First-principles data

scqubits run on Pb3Bi (space group Pm-3m, cubic), resistance: 4, gap: 1.91 finished: limiting temperature of the qubit = 1.3 K, common logarithm of the relaxation time in μs that quasiparticles allow at 0.5 K = 14.1
scqubits run on fcc elemental lead, resistance: 4, gap: 0.97 finished: limiting temperature of the qubit = 0.68 K, common logarithm of the relaxation time in μs that quasiparticles allow at 0.5 K = 4.7